First-principles data

* MgZnGe2O6 in R3: HSE06@PBE theoretical bandgap energy 4.51 eV
* chalcopyrite MgSiN2, (110) slab, 4.9 Å film: HSE06@PBE E_vac − E_CBM 2.70 eV
* monoclinic Mo4S5SeTe2 in Cm, isolated sheet, 1 layer: rev-vdW-DF2 (remark: doubtful) E_vac − E_VBM 5.27 eV
* tetragonal WMoO6 in P4mm, neutral W vacancy, under -1.6% of biaxial strain in the (001) plane, 32-atom cell, from the pure elements: PBEsol energy of formation 18.04 eV
* hexagonal YNi5 in P6/mmm, Ca-for-Y substitution, 1 in 6: PBE unit cell dimension a 4.893 Å, length of lattice vector c 3.958 Å, average distance from the impurity site to the 18 nearest atoms 3.051 Å, change in cell volume per atom 0.194 %
* rhombohedral SnSi3 in R3, neutral Si-on-Sn antisite defect (site 3 of 3), 24-atom cell: HSE06@PBE theoretical largest energy gap near the Fermi level 0.828 eV, theoretical HOMO-LUMO energy gap ΔEHL 0.828 eV
* monoclinic Ga5P3AsSb in Cm, neutral Ga vacancy (site 5 of 5), 30-atom cell: PBEsol (remark: doubtful) total magnetic moment per cell 0.146 Bohr magnetons, highest spin moment of any atom 0.016 Bohr magnetons
* 1T-NiTe2, (10-10) slab, 10.0 Å film: PBE mean nearest-neighbor separation 2.537 Å, vertical distance between the film's topmost and bottommost nuclei 8.723 Å, minimum interatomic distance 2.533 Å
* orthorhombic Ta3B4 in Immm, F-for-B substitution (9-fold site), 1 in 20: r2SCAN density of states within about 0.4 eV of the Fermi energy 0.251 states/eV per atom
* O3-NaCoO2 in R-3m, (11-20) slab, 7.2 Å film: WC (remark: doubtful: it includes the strain energy of another functional's geometry) γ_surf 1.91 J m-2
* rhombohedral PbBrI in R3m, isolated sheet, 3 layers: vdW-DF-cx (remark: doubtful) E_vac − E_VBM 6.29 eV
* tetragonal BaSrO2 in P4/mmm, (110) slab, 10.9 Å film: PBE E_vac − E_VBM 3.05 eV